Calculated properties

Q: What does linear response in r2SCAN give for ScPt7Ge2 (I4/mmm)?
A: The EPC constant λ calculated with r2SCAN is 0.18.